Calculated properties

compound  symmetry  case  theory  remark  result  measured
otherwise clean GaN(10-10)  -  reaction In(CH3)2* → InCH3* + CH3* (decomposition of an adsorbed fragment; the group's CH3 moves to a surface Ga atom that is three or more bonds from its site, and its In atom bonds to a surface N atom that is two bonds from its site) at two bonded surface atoms (Ga-H and N-In(CH3)2), 1.32 nm² cell  HSE06-D3(BJ)//r²SCAN+rVV10  not checked against measurements; the surface rearranged as it relaxed  energy of the products relative to the reactants -0.24 eV; reaction energy to the product at the most stable site found -0.76 eV  -
substitutional Al on the Hf site with a paired O vacancy at the 180° domain boundary on the (100) plane in polar Pca2₁ HfO2  -  with the tetragonal pattern reversed and the polar layers in register, charge +1, defect at (0, 0, 0) and (-0.25, -0.25, -0.25) of the non-polar parent's cell, 3-fold O site, one defect per 51 Å² of wall, wall moving with oxygen crossing the cation plane  PBEsol on r²SCAN+rVV10 geometries  not checked against measurements  pristine-wall migration barrier for the same area of wall 0.103 eV  -
Ti5Si3 (pentatitanium trisilicide)  P63/mcm  (0001) face, outer planes as cut: Ti2/Ti3Si3/Ti2/Ti3Si3 at depths of 0.0/1.3/2.6/3.8 Å  r²SCAN+rVV10//rev-vdW-DF2  not checked against measurements  work function 3.05 eV  Ti5Si3 (P63/mcm): work function = 3.71 eV
α-cristobalite SiO2(101) surface with 4.9 NH2/nm²  -  band of the rock of CH3 bonded to Si (mixed with the antisymmetric Si-C stretch of CH3 bonded to Si; the 3rd highest in wavenumber of 3 such; 2 modes per cell) at the reacting site after the step N-H* + SiMe3(NMe2) → N-SiMe3* + HNMe2, 1.6 nm² surface cell  r²SCAN+rVV10  one of several forms of this termination; the product may have lower forms  band composition (share of the assigned motion) 74 %  -